Simulation summary

Within HSE06, Zr<sub>3</sub>(P<sub>2</sub>S<sub>6</sub>)<sub>2</sub>S<sub>2</sub> in C2/m is found to have a computed smallest valence-to-conduction band separation at the same k-point of 1.33 eV. Within r2SCAN+D4, CdGaBiSe in P3m1 is found to have a D<sub>calc</sub> of 6.50 g/cm³, an energy relative to competing phases of 25 meV per atom and a DOS at the Fermi level of 0.01 per eV per atom. The (001) face of Li<sub>2</sub>Be<sub>4</sub>SiP<sub>2</sub> in I4/mmm was studied in r2SCAN, where its surface energy equals 0.42 J/m2. CuGa<sub>3</sub>O<sub>6</sub> in R3 was studied in r2SCAN, where its volume per atom equals 9.6 Å^3/atom. Within r2SCAN+rVV10, Cs<sub>2</sub>ErInBr<sub>6</sub> in I4/m is found to have a D<sub>calc</sub> of 4.56 g/cm³ and an energy relative to competing phases of 16 meV per atom. GaSn<sub>3</sub>As<sub>5</sub> in P222 was studied in r2SCAN+rVV10, where its formation energy per atom equals -0.14 eV/atom. Within r2SCAN, Sr<sub>2</sub>RuNbO<sub>6</sub> in I4<sub>1</sub>22 is found to have a volume per atom of 12.6 Å^3/atom. Within r2SCAN, BaScP<sub>2</sub> in Cmme is found to have a computed E<sub>g</sub> of 0.05 eV. NaLi<sub>5</sub>Ba<sub>3</sub>Fe<sub>3</sub>Al<sub>3</sub>As<sub>8</sub>P in Pmmn was studied in PBEsol, where its volume per atom equals 19.4 Å^3/atom. Ru2IrO7 in P42/mmc was studied in r2SCAN+rVV10, where its volume per atom equals 10.9 Å^3/atom. The (112) face of Ba<sub>5</sub>Bi<sub>2</sub>O<sub>2</sub> in P4/mmm was studied in r2SCAN+rVV10, where its surface energy equals 0.59 J/m2. Within r2SCAN, FeN in P63mc is found to have a largest site-resolved magnetic moment of 3.23 μ_B, a J<sub>s</sub> of 0.00 T and a FM stabilisation energy against the most favourable competing order of -449.9 meV per magnetic atom. Within r2SCAN+rVV10, NiGaSbS<sub>4</sub> in Pnma is found to have a magnetization M of 0.00 Bohr magnetons per atom. In the lab, ScF3 (Pm-3m) shows a density of 2.53 g/cm³ (293 K) and a cohesive energy of 5.86 eV per atom (heats of formation). Within r2SCAN, ScF<sub>3</sub> in P-31c is found to have a D<sub>calc</sub> of 3.03 g/cm³, an energy relative to competing phases of 13 meV per atom and an atomization energy per atom of 5.91 eV/atom. The (0001) surface of Be2SbO3F in R3 was studied in r2SCAN+rVV10 (remark: may be polar), where its surface energy equals 0.67 J/m2. LaMnFeS<sub>4</sub> in Imma was studied in r2SCAN, where its volume per atom equals 22.5 Å^3/atom. Hf<sub>3</sub>N in P2<sub>1</sub>/m was studied in r2SCAN, where its D<sub>calc</sub> equals 13.17 g/cm³, its atomization energy per atom equals 6.98 eV/atom and its DOS at the Fermi level equals 0.431 per eV per atom. Within r2SCAN, the (0001) face of BiScIrO<sub>6</sub> in R3 (remark: may be polar) is found to have a surface energy of 0.74 J/m2. Li<sub>2</sub>AgSiO<sub>4</sub> in Pc was studied in r2SCAN, where its bulk modulus B equals 75 GPa. The (203) face of Mn<sub>2</sub>Fe<sub>5</sub>GaN<sub>8</sub> in Cmm2 was studied in r2SCAN, where its surface energy equals 1.72 J/m2. Within r2SCAN+U, the (11-20) face of 4H-BaMnO<sub>3</sub> in P6<sub>3</sub>/mmc is found to have a surface energy of 1.18 J/m2. Al<sub>2</sub>ZrN<sub>3</sub> in R3m was studied in r2SCAN, where its D<sub>calc</sub> equals 4.64 g/cm³, its atomization energy per atom equals 6.13 eV/atom and its DOS at the Fermi level equals 0.064 per eV per atom. Within r2SCAN+U, LiFeP<sub>2</sub>O<sub>7</sub> in Aem2 is found to have a bulk modulus B of 43 GPa. Within r2SCAN, Sr<sub>2</sub>Ge<sub>2</sub>Si in P2<sub>1</sub>/m is found to have a D<sub>calc</sub> of 4.43 g/cm³, an energy relative to competing phases of 26 meV per atom, an atomization energy per atom of 3.76 eV/atom and a DOS at the Fermi level of 0.22 per eV per atom.